DFT results

According to HSEsol, orthorhombic Rb4I3BrF4 (space group Amm2) (remark: doubtful: it includes the strain energy of another functional's geometry) has a ΔE_mix vs. I4/mmm RbIF and I4/mmm RbBrF of -6.470 meV atom⁻¹.